face-centered cubic Pd by DFT-PBEsol -> bulk modulus B 205 GPa; vs measured: bulk modulus = 189 GPa (fcc, 293 K, adiabatic)